Calculated properties

| Formula | Symmetry | Case | Theory | Result |
|---|---|---|---|---|
| Y10CuAu | I4/mmm, no. 139 | - | GGA-PBEsol | average DOS within approximately ±0.4 eV of the Fermi level 1.409 states/eV per atom; G_Hill 24.35 GPa; Hill-averaged Young's modulus 62.60 GPa; elastic stiffness constant C11 74.08 GPa; elastic stiffness constant C12 37.73 GPa; elastic stiffness constant C13 38.97 GPa |
| V4Pt | R-3m, no. 166 | - | PBEsol+DMFT | largest persistent d-electron local moment in the paramagnet 0.289 Bohr magnetons; maximum equal-time d-shell moment 1.911 Bohr magnetons; quasiparticle mass renormalization 1.303 |
| In3B2As4Sb | R3m | - | PET-MAD-S 1.6 (machine-learned potential) | minimum optical phonon frequency ω_min at the Γ point (imaginary modes negative) 23.14 1/cm |
| Cu2GeSSe2 | Cmc21 | +2.4% biaxial strain in the (010) plane, other dimensions held | mBJ | theoretical electronic band gap 0.3 eV |
| MoRu4Co | R3, no. 146 | (0001)-plane biaxial strain: -0.8% | PET-OMat-S (machine-learned potential) | E(ε) − E(0) 3.057 meV per atom; mean in-plane stress (negative in compression) -4.577 GPa |
| Ga2Al2P3N | P3m1, no. 156 | - | GGA-PBEsol | minimum optical phonon frequency ω_min at the Γ point (imaginary modes negative) 63.22 1/cm |
| ScZr3Ga2 | P-4m2, no. 115 | - | r²SCAN | ab-plane electron-phonon resistivity at room temperature 48.66 μΩ·cm; e-ph resistivity at room temperature (I ∥ c) 82.45 μΩ·cm; dimensionless electron–phonon coupling λel-ph 0.481; mean free path le of conduction electrons at room temperature 3.816 nm |
| Cr2FeCo3Ga2C2 | Fmmm | - | SevenNet-0 (machine-learned potential) | ΔHf -0.1 eV atom⁻¹ |